Computed values

[r2SCAN] InGaO3 [Pcca]: calculated direct band gap = 1.979 eV [lab value: InGaO3 (β-Ga2O3 type, C2/m): band gap 3.3 eV (approximate)]
[r2SCAN] ScHfNO2 [No. 24]: directionally averaged hole effective mass (harmonic mean) = 0.951 m₀
[rVV10] ZrPt2S3Se3 [No. 156] (remark: without LO-TO splitting): highest-frequency Γ mode without LO–TO splitting = 307 cm⁻¹
[PBEsol] MgAu2Al [P4/mmm]: formation energy per atom = -0.50 eV atom⁻¹
[rev-vdW-DF2] PtTeBr2 [P21/m]: formation energy per atom = -0.47 eV atom⁻¹
[Stillinger-Weber (force field)] Zn4SSe2Te [P3m1] (remark: without LO-TO splitting): highest-frequency Γ mode without LO–TO splitting = 424 cm⁻¹
[PBEsol] Ag4CuAl5 [No. 187]: electrical resistivity at 300 K = 10.4 μΩ-cm
[PBEsol] CaMgZn [No. 107], in the unit cell of CaMgCu: mean density of states in a window of roughly ±0.2 eV centred on EF = 0.508 states/eV per atom, average band velocity magnitude at EF = 6.139 10⁵ m/s, direction-averaged ωp = 5.700 eV, ħω_p,ab = 5.735 eV, free-carrier plasma energy in the c direction = 5.629 eV, ρ × λ (directional average) = 11.98 10⁻¹⁶ Ω m²